TiNbPd4Al2 (P-6m2) (1 + 1 superlattice) was studied in MS-PBEl (remark: doubtful: it includes the strain energy of another functional's geometry), where its heat of formation equals -0.68 eV/atom.